{"compound": "gadolinium titanium molybdenum oxide GdTiMoO6", "space_group": "Pmc21", "method": "r2SCAN+U", "formation energy from the elements [eV/atom]": -2.99}
{"compound": "Al2Si2O7", "space_group": "P-1", "system": "temperature: 300", "method": "Boltzmann equation in r2SCAN", "directionally averaged lattice thermal conductivity κL at room temperature from the r2SCAN phonon BTE [W m⁻¹ K⁻¹]": 24.92, "lattice thermal conductivity along the least conductive direction at room temperature (r2SCAN) [W m⁻¹ K⁻¹]": 21.5, "max-to-min anisotropy ratio of the phonon thermal conductivity at room temperature from r²SCAN BTE calculations": 1.27, "mean fractional phonon linewidth at room temperature from r²SCAN Boltzmann transport calculations [%]": 0.98, "relative coherence contribution to the lattice thermal conductivity at room temperature (BTE, r2SCAN) [%]": 1.55}
{"compound": "magnesium platinum hydride Mg2PtH", "space_group": "I4/mcm", "method": "DFT-r2SCAN", "V/N [Å³/atom]": 14.2}
{"compound": "ThV(BO3)2", "space_group": "R-3", "method": "r2SCAN+U", "V/N [Å³/atom]": 11.5}
{"compound": "Pa3Tc2CoSn3 intermetallic", "space_group": "P-62m", "method": "DFT-r2SCAN", "calculated band gap [eV]": 0.00}
{"compound": "AlNOF4", "space_group": "Cmcm", "method": "r2SCAN+rVV10", "total magnetic moment per atom [Bohr magnetons per atom]": 0.00}
{"compound": "Ag2InBO4", "space_group": "I-4", "method": "DFT-r2SCAN", "total magnetic moment per atom [Bohr magnetons per atom]": 0.00}
{"compound": "titanium beryllium silicide Ti3Be7Si2", "space_group": "R3m", "method": "DFT-r2SCAN", "calculated band gap [eV]": 0.00}